DFT results

According to DFT-r2SCAN, Ga4Ru2Sc3 (No. 12) has an ε″ (interband, 3 eV) of 17 and an ε″ (interband, 5 eV) of 9.6. At the DFT-r2SCAN level, Ga2Ge3Sr2 (No. 63) shows a nearest-neighbour Ge–Ge distance of 2.55 Å, a distance between the nearest gallium and germanium atoms of 2.64 Å and a distance between the nearest strontium and germanium atoms of 3.28 Å. According to r2SCAN+rVV10, BiGaTe3 (No. 11) has a distance between the nearest gallium and tellurium atoms of 2.54 Å and a distance between the nearest bismuth and tellurium atoms of 3.03 Å. At the r2SCAN+rVV10 level, gadolinium chloride (No. 63) shows a mean Bader basin volume V_Bader of Gd of 15.8 Å³ and a mean Bader basin volume V_Bader of Cl of 26.8 Å³. According to DFT-r2SCAN, Li3NpSe6Y2 (No. 12) has a μ_0M_s of 0.16 T. According to DFT-r2SCAN, CrRh4Ga3 (R-3m) has a density of states at the Fermi level of 0.37 per eV per atom. At the DFT-r2SCAN level, HfLi8O6 (No. 148) shows a hafnium 5d occupation number per atom of 1.8, a hafnium 5d band centre (filled states only, valence band top at zero) of -2.56 eV, an oxygen 2p occupation number per atom of 5.3 and an oxygen 2p band centre (filled states only, valence band top at zero) of -1.46 eV. According to r2SCAN+rVV10, mercury telluride (No. 62) has an elastic stiffness C11 of 23.6 GPa, an elastic stiffness C12 of 13.8 GPa, an elastic stiffness C13 of 16.0 GPa, an elastic stiffness C22 of 66.4 GPa, an elastic stiffness C23 of 24.5 GPa and an elastic stiffness C33 of 25.6 GPa. According to DFT-r2SCAN, Al3CoSc4 (No. 123) has a 400–700 nm absorption cross section per volume of a sphere in water in the small-particle limit of 13 μm²/μm³ and a 700–1350 nm absorption cross section per volume of a sphere in water in the small-particle limit of 4.0 μm²/μm³. According to r2SCAN+rVV10, BrIPuSe2 (No. 2) has a nearest-neighbour Se–Se distance of 2.31 Å, a distance between the nearest plutonium and bromine atoms of 2.87 Å and a distance between the nearest plutonium and iodine atoms of 3.11 Å. According to DFT-r2SCAN, HoO6RhSr3 (No. 167) has a mean Bader basin volume V_Bader of Sr of 16.2 Å³, a mean Bader basin volume V_Bader of Ho of 13.6 Å³, a mean Bader basin volume V_Bader of Rh of 11.5 Å³ and a mean Bader basin volume V_Bader of O of 13.7 Å³. At the DFT-r2SCAN level, Y3Zn3Zr2 (No. 71) shows a distance between the nearest zirconium and zinc atoms of 2.91 Å and a distance between the nearest yttrium and zinc atoms of 3.04 Å.